NbW$_{4}$AlN$_{6}$ [P3m1], neutral N vacancy defect (site 2 of 6), 48-atom supercell, elemental reference states; MACE-MPA-0 (machine-learned potential); defect formation enthalpy ΔH$_{f}$: 0.3 eV
LuSc$_{3}$C$_{3}$ [Cc]; PET-OMat-S (machine-learned potential); volume per atom: 14 Å³/atom
MnGaAl$_{2}$ [I4/mmm], (100)-oriented surface, 3.7 Å slab; GGA-PBEsol; E$_{vac}$ − E$_{F}$: 4.0 eV
TaVCr$_{4}$Mo$_{2}$ [P$\bar{4}$m2]; r²SCAN+rVV10; average DOS within approximately ±0.4 eV of the Fermi level: 0.597 states/eV per atom
Cs$_{2}$PdTeO$_{6}$ [P$\bar{3}$m1], (11$\bar{2}$0)-oriented surface, 9.6 Å slab; HSE; average distance from each atom to its closest neighbor: 2.170 Å; slab thickness between the outermost nuclei: 8.885 Å; minimum interatomic distance: 1.914 Å
Ba$_{2}$RuIrGa$_{6}$ [Fm$\bar{3}$m], substitutional Sn on the Ga site, 1/24 substitution; r²SCAN (remark: doubtful: this method may have relaxed the cell to another structure than the given one); substitution energy: -0.2 eV
ScSnTe [P4/nmm], Ti substituting for Sc, 1 in 8; r²SCAN; length of lattice vector a: 4.081 Å; length of lattice vector c: 8.953 Å; doped-site bond distance d$_{avg}$, averaged over the 9 nearest neighbours: 3.051 Å; lattice volume change on a per-atom basis: -1.708 %
SrScAgSeTe2 [Cmcm]; r²SCAN+D3(BJ)-ATM; formation enthalpy: -1.4 eV/atom
Ga6AlP4As3 [Imm2]; HSE; calculated largest eigenvalue gap in the neighborhood of the Fermi level: 2.040 eV; calculated highest occupied to lowest unoccupied eigenvalue gap: 2.040 eV
Pb$_{4}$SnS$_{4}$Te [R3m], (11$\bar{2}$0)-oriented surface, 4.2 Å slab; GGA-PBEsol; surface formation energy: 0.2 J m-2
gamma-trititanium pentaoxide, substitutional Cr on the Ti site (site 2 of 2), 1/12 substitution; r²SCAN (remark: doubtful: the cells may be in different spin or electronic states, so their differences needn't come from the stated change); average DOS within approximately ±0.4 eV of the Fermi level: 0.474 states/eV per atom
LaH2Cl [R-3m], sheet, 3 layers; PBEsol+D3; calculated bandgap energy: 2.1 eV